Calculated properties

Within PET-MAD-S 1.6 (machine-learned potential), Y2Sc2BiSe3 in Cmmm is found to have a formation energy from the elements of -1.6 eV per atom.

Ta5Re3 in P4/mmm was studied in PET-OMat-S (machine-learned potential), where its formation energy from the elements equals -0.4 eV per atom.

Within rev-vdW-DF2, Zr2Pt3SSe9 in Cm is found to have a formation energy from the elements of -0.8 eV per atom.

BaAu4Sn in F-43m was studied in PBEsol, where its formation energy from the elements equals -0.4 eV per atom.